DFT-r2SCAN gives YFeZn$_{5}$ in No. 123 (remark: not the ground state) a volume of 17.6 Å³ per atom.